Simulation summary

crystal & symmetry & case & functional & result \\
\hline
Ti5Nb2N7 & C2/m & +0.75% biaxial strain in the (010) plane & PBE & a 10.18 Å; lattice constant b 3.020 Å; lattice constant c 9.192 Å; D_calc 6.180 g/cm3; mean nearest-neighbor separation 2.128 Å; shortest N–X distance (X in the first shell) 2.109 Å \\
Zn2SSe & P3m1 & - & PBEsol & a 3.881 Å; lattice constant c 6.379 Å; D_calc 4.825 g/cm3; mean nearest-neighbor separation 2.352 Å; shortest Zn–X distance (X in the first shell) 2.321 Å; longest Zn bond length in the first coordination shell 2.446 Å \\